Simulation summary

Task: estimate the LAK on r2SCAN geometries result for a Ga atom (bonded to 5 O; 3.46 Å from the defect) at interstitial H (charge -1; as H on metal; nearest metals Ga at 1.5 Å, Ga at 2.3 Å, Ga at 3.0 Å, Ga at 3.4 Å and Ga at 3.5 Å) in amorphous Ga2O3 (remark: such values missed their lab check; a learned potential made the glass; usually not the lowest form at this charge; includes a lasting rearrangement of the glass).
Answer: ⁷¹Ga QCC (C_Q) 13.0 MHz

Q: What does transition-state theory on r2SCAN+rVV10 give for the reaction [C2H3O2]* + MoO2Br2 → Br* + [C2H3O2]MoO2Br* at a full inhibitor layer of acetic acid (bound by AcOH + OH* → C2H3O2* + H2O; 5.4 per nm²) on amorphous Al2O3 with 7.2 OH per 100 Å² of surface (lateral cell area 1.11 nm², under 10 Pa of gas) (remark: not checked against measurements; from a constrained structure, not a true saddle; one patch of a glass that a learned potential made; the reference layer relaxed to a lower form; the slab has a lower form; with estimated vibrations)?
A: The log10 A (s⁻¹), reaction from the adsorbed state, 400 °C is 13.2 and the log10 of the forward rate constant from the adsorbed state (s⁻¹) at 400 °C is 2.4.